{"compound": "bare TiN (100) substrate", "system": "surface Ti atom (bonded to 5 N, and to Cl of the adsorbate; level with the adsorbate-free surface's top heavy atom; one of 3 alike) beside intact adsorbed WOCl4, at a coverage of 0.86/nm²", "method": "r2SCAN ΔSCF on r2SCAN+rVV10 geometries", "remark": "its lab check passed, but had no case like this; its calibration, in a metal, may not carry over", "binding energy of the Ti 2p3/2 photoemission line (zero at the Fermi level, calibrated using one measured line) [eV]": 455.04}